Calculated properties

With r2SCAN+rVV10, we obtain for a free-standing ZrO2 slab (parent phase: monoclinic P21/c, orientation: (100), cation layers: 6) (at -1.5% biaxial strain, bare) (remark: this method missed its lab check) an interlayer relaxation between cation layers 1 and 2 relative to the bulk (numbered from the surface, averaged over both faces) of -1.9 %, an interlayer relaxation between cation layers 2 and 3 relative to the bulk (numbered from the surface, averaged over both faces) of 0.3 % and an interlayer relaxation between cation layers 3 and 4 relative to the bulk (numbered from the surface, averaged over both faces) of -0.2 %.
Calculations on a free-standing (110) film of 8 cation layers cut from monoclinic (P21/c) Hf0.5Zr0.5O2 (Hf and Zr in alternate planes, with 1 H2O taken up on each face per 38 Å² cell) with r2SCAN+rVV10 (remark: not checked against measurements; sensitive to the arrangement of H) yield a relative change in interlayer spacing from the bulk value for cation layers 1 and 2 (layer 1 at the face with the higher vacuum level) of -11.3 %, a relative change in interlayer spacing from the bulk value for cation layers 2 and 3 (layer 1 at the face with the higher vacuum level) of 4.8 %, a relative change in interlayer spacing from the bulk value for cation layers 3 and 4 (layer 1 at the face with the higher vacuum level) of -3.3 %, a relative change in interlayer spacing from the bulk value for cation layers 4 and 5 (layer 1 at the face with the higher vacuum level) of 2.1 %, a relative change in interlayer spacing from the bulk value for cation layers 5 and 6 (layer 1 at the face with the higher vacuum level) of -3.3 % and a relative change in interlayer spacing from the bulk value for cation layers 6 and 7 (layer 1 at the face with the higher vacuum level) of 4.7 %.
Calculations on an unsupported (001) nanosheet comprising 6 cationic layers of orthorhombic Pbcn-HfO2 (indexed on a 4.9 × 5.7 × 5.2 Å cell, with 1 H2O taken up on each face per 28 Å² cell) with r2SCAN+rVV10 (remark: not checked against measurements) yield an interlayer relaxation between cation layers 1 and 2 relative to the bulk (numbered from the surface, averaged over both faces) of 0.6 %, an interlayer relaxation between cation layers 2 and 3 relative to the bulk (numbered from the surface, averaged over both faces) of 0.1 % and an interlayer relaxation between cation layers 3 and 4 relative to the bulk (numbered from the surface, averaged over both faces) of -0.1 %.
Calculations on a freestanding anatase (I41/amd) TiO2 (001) slab with 6 cation layers (2×2 cell, with 3 NH3 taken up on each face per 57 Å² cell) with r2SCAN+rVV10 (remark: not checked against measurements; sensitive to the arrangement of H) yield a relative change in interlayer spacing from the bulk value for cation layers 1 and 2 (layer 1 at the face with the higher vacuum level) of 0.1 %, a relative change in interlayer spacing from the bulk value for cation layers 2 and 3 (layer 1 at the face with the higher vacuum level) of -0.1 %, a relative change in interlayer spacing from the bulk value for cation layers 3 and 4 (layer 1 at the face with the higher vacuum level) of 0.1 %, a relative change in interlayer spacing from the bulk value for cation layers 4 and 5 (layer 1 at the face with the higher vacuum level) of 0.1 % and a relative change in interlayer spacing from the bulk value for cation layers 5 and 6 (layer 1 at the face with the higher vacuum level) of -0.7 %.
With r2SCAN+rVV10, we obtain for the 5-cation-layer CeO2(111) slab (fluorite, Fm-3m) in vacuum (with 5 H2O taken up on each face per 51 Å² cell) (remark: not checked against measurements) an interlayer relaxation between cation layers 1 and 2 relative to the bulk (numbered from the surface, averaged over both faces) of -0.3 % and an interlayer relaxation between cation layers 2 and 3 relative to the bulk (numbered from the surface, averaged over both faces) of 0.0 %.
With r2SCAN+rVV10, we obtain for a free-standing (0001) film of 8 cation layers cut from layered hexagonal (P63/mmc) ZnO (indexed on a 3.4 × 3.4 × 4.4 Å cell, bare) (remark: this method missed its lab check) an interlayer relaxation between cation layers 1 and 2 relative to the bulk (numbered from the surface, averaged over both faces) of -2.2 %, an interlayer relaxation between cation layers 2 and 3 relative to the bulk (numbered from the surface, averaged over both faces) of 0.6 %, an interlayer relaxation between cation layers 3 and 4 relative to the bulk (numbered from the surface, averaged over both faces) of -0.1 % and an interlayer relaxation between cation layers 4 and 5 relative to the bulk (numbered from the surface, averaged over both faces) of 0.2 %.
Calculations on a (0001) slab in vacuum with 6 cation layers cleaved from bulk wurtzite AlN (space group P6_3mc) (2×2 cell, with 4 × (F⁻ added on the positive face and H⁺ added on the negative face) per 33 Å² cell) with r2SCAN+rVV10 (remark: not checked against measurements) yield a cation interlayer relaxation Δd_1,2 vs. bulk (counted from the P+ surface) of 4.7 %, a cation interlayer relaxation Δd_2,3 vs. bulk (counted from the P+ surface) of 1.5 %, a cation interlayer relaxation Δd_3,4 vs. bulk (counted from the P+ surface) of 1.5 %, a cation interlayer relaxation Δd_4,5 vs. bulk (counted from the P+ surface) of 1.4 % and a cation interlayer relaxation Δd_5,6 vs. bulk (counted from the P+ surface) of 1.8 %.